compound	system	theory	remark	shortest nonbonded distance from adsorbate F to surface Si [Å]	largest change in C-F bond length on adsorption [Å]
CF$_4$ on an initially clean (100) surface of Si$_{0.5}$Ge$_{0.5}$ with tilted (buckled) dimers in a p(2×2) arrangement	coverage 0.82 × 10¹⁴ cm⁻², molecular state	r²SCAN+rVV10	one random arrangement of the alloy	3.25	0.006